First-principles data

transition-state theory on r2SCAN+rVV10 run on vitreous HfSiO4, reaction Hf-O + CH3OH → Hf-OCH3 + H-O of one molecule with one Hf-O bond, at one 2.19 Å bond picked as typical, with the attacked Hf bonded to 7 O, and the leaving O to 1 Si and 2 Hf at angles of 87° and 136° to the bond (remark: not checked against measurements; a learned potential made the glass; other bonds change too; may be several orders of magnitude too high; the search is unsure in glasses with a metal; includes the molecule's move from another atom, where it may react more easily; the attacked bond doesn't fully break; no tunnelling or back reaction) finished: lg k at 25 °C (rate constant k in s⁻¹, reactant molecule already beside the bond) = -36.0
HSE06 run on baddeleyite-type HfO2, Nb_Hf-Y_Hf complex, charge -1, spin 1/2, about C1 symmetry, nucleus: O with 1 Nb at 2.02 Å and 2 Hf at 2.07 to 2.12 Å, 2.02 Å from the atom with the most spin finished: ¹⁷O isotropic hyperfine coupling constant = 3.60 MHz, uniaxial hyperfine constant b of the oxygen-17 nucleus (A∥ = a + 2b) = -3.77 MHz, local spin population from Voronoi analysis = 0.031 electrons, p contribution to the site's PAW-sphere spin magnetisation = 0.004 electrons
r²SCAN run on non-crystalline In–Ga–Zn oxide with [In]:[Ga]:[Zn] = 3:2:1, In atom (bonded to 5 O; 3.48 Å from the defect) at an O vacancy holding one H (charge -1; as H on metal; the missing O was bonded to 2 In, 1 Ga and 1 Zn; nearest metals Ga at 2.1 Å, In at 2.1 Å, Zn at 2.5 Å, In at 2.5 Å and In at 3.6 Å) (remark: such values missed their lab check, which had only other elements; a learned potential made the glass; metals trap two of the electrons, and in HSE06 such forms are almost never as stable as charge +1; includes a lasting rearrangement of the glass) finished: ¹¹⁵In nuclear quadrupole coupling constant (C_Q) = -184 MHz, electric field gradient asymmetry parameter = 0.79
ωB97M-V//ωB97X-D3(BJ) run on the gas-phase dissociation MoCl5(py)⁻ → MoCl5⁻ + pyridine, py: pyridine (remark: not checked against measurements; far from the other functionals) finished: 0 K dissociation energy = 0.76 eV
detailed balance with unit sticking on rev-vdW-DF2 run on Al(CH3CH(CH2)CH3)2(EtCp) adsorbed on Al-terminated Ni2Al3(10-11) (remark: this method missed its lab check on binding energies; an adsorbate's ring lies on the surface, and has nearly left its metal) finished: log10 of the thermal desorption rate constant k_des in s⁻¹ at 200 °C = -3.1, log10 of the thermal desorption rate constant k_des in s⁻¹ at 300 °C = 0.9, log10 of the thermal desorption rate constant k_des in s⁻¹ at 400 °C = 3.7
r2SCAN+rVV10//rev-vdW-DF2 run on Br loss from MoBr2* to give MoBr* and Br* on the Si-terminated (112) facet of tetragonal-phase MoSi2 already carrying 12.1 O adatoms per nm², 1.24 nm² cell (remark: the same calculation in rev-vdW-DF2 missed its lab check on clean surfaces' barriers; the surface itself rearranges; the layer rearranges into a higher form than its reference, and a lower one may exist; the layer has a lower arrangement that the search missed; the saddle has no imaginary mode on a rigid slab; may include a further rebuilding of the surface) finished: E_TS − E(separately adsorbed products) = 1.57 eV
r²SCAN run on cubic GaAs in F-43m, Au_Ga at the As-core Lomer edge dislocation, Burgers vector 1/2⟨110⟩, line along ⟨110⟩, glide plane (001), core structure: 5/7 ring, one defect per 16.0 Å of line (remark: this method missed its lab check in Si; the clean dislocation would itself be charged; includes the potential of a charged line, which depends on the cell; the crystal between the cell's cores is strongly sheared) finished: binding energy of the defect to the dislocation, positive for attraction, Fermi level 47% of the way from VBM to CBM, charge state -2 at the core vs -1 in the bulk = 1.65 eV
LAK + Landauer transport run on Sn at the (11-22)[1-100] symmetric tilt grain boundary in hcp Ru, substituting for Ru, 1.06 solute atoms per nm² (remark: the same calculation in r2SCAN missed its lab check on pure metals' clean boundaries; may not be converged) finished: Δγ_GB (specific resistance change from the clean GB) = 0.108 fΩ m², RA = 0.502 fΩ m², average reflection probability R = 45.8 %, Landauer G/A = 0.9132 ×10¹⁵ S/m²
rev-vdW-DF2//r2SCAN+rVV10 run on amorphous SiO2 with 4.1 OH per nm², reaction O-H* + O-BH2* → (O)2BH* + H2 (later ligand exchange; following O-H* + BH3 → O-BH2* + H2; the grafted B is bonded to one O and one OH of the surface), 1.45 nm² cell (remark: not checked against measurements; one patch of a glass that a learned potential made) finished: reaction energy ΔE with the products at infinite separation = -0.94 eV, energy change to the adsorbed products, before desorption = -1.01 eV, energy change on desorption of the product molecule (adsorbed → gas) = 0.07 eV
HSE06 run on zinc-blende AlAs in F-43m, Mo on Al's site, with the pure elements as reservoirs (remark: a hybrid suits this metal reservoir poorly; not checked against measurements) finished: defect formation energy at mid-gap = 3.14 eV, thermodynamically stable charge state at E_F = E_VBM + E_g/2 = 1 e, ΔE_f(q = +1) with the Fermi energy at the VBM = 2.09 eV, ΔE_f(q = 0) with the Fermi energy at the VBM = 3.23 eV
optB88-vdW//rev-vdW-DF2 run on CHNC(ads) → CH(ads) + CN(ads) on Pt(111) (remark: not checked against measurements) finished: reaction energy with each species adsorbed separately = -0.35 eV
rev-vdW-DF2 with HSE06 band edges run on wurtzite InN in P63mc, interstitial Li, with the pure elements as reservoirs (remark: an unsure finite-size correction; a lower state may be missing; not checked against measurements) finished: defect formation energy at mid-gap = -1.29 eV, thermodynamically stable charge state at E_F = E_VBM + E_g/2 = 1 e
HSE06 on r2SCAN geometries run on cubic GaSb in F-43m, O_Sb substitutional defect at a 90° Shockley partial with Ga core, Burgers vector 1/6⟨112⟩, line along ⟨110⟩, glide plane (111), core structure: glide set, with the double-period reconstruction, one defect per 17.3 Å of line (remark: the same calculation in r2SCAN missed its lab check in Si; includes the potential of a charged line, which depends on the cell; an electronic state is unsure) finished: defect–dislocation interaction energy at E_F = E_g/2 above the VBM, attraction counted as positive, charge +1 at the core and -1 in bulk = 1.17 eV, defect–dislocation interaction energy at defect charge q = +1, with attraction counted as positive = 1.17 eV, defect–dislocation interaction energy at defect charge q = -1, with attraction counted as positive = 1.03 eV
PBE0-D3(BJ)//ωB97X-D3(BJ) run on exchange reaction B(CH3)3(g) + SiCl(CH3)3(g) → BCl(CH3)2(g) + Si(CH3)4(g) (remark: not checked against measurements) finished: enthalpy of reaction at 298 K = 15.6 kJ/mol
PBEsol in Quantum ESPRESSO on r2SCAN+rVV10 geometries run on (001)-oriented ferroelectric BaTiO3 film (P4mm) sandwiched between short-circuited TiC(001) electrodes, 17 cation planes thick, ending in TiO2, rock-salt TiC strained to fit the film, abrupt single-domain model (remark: not checked against measurements; the electrode is strained by up to 8.2%; carriers spilled into the film in r2SCAN+rVV10, so barriers and fields reflect a pinned band edge, not the interface) finished: out-of-plane electric field in the film (negative when opposite to the polarization) = -2.4 MV/cm
r2SCAN+rVV10 run on free-standing (001) slab of polar orthorhombic (Pca21) ZrO2 with 6 cation layers, polar axis c, with 1 HCl taken up on each face per 27 Å² cell, faces named by its polarization as cut (remark: not checked against measurements; the film left that phase as it relaxed, and what it became depends on the search) finished: effective coordination number (ECN) in cation layer 1, counting from the positively polarised face = 6.0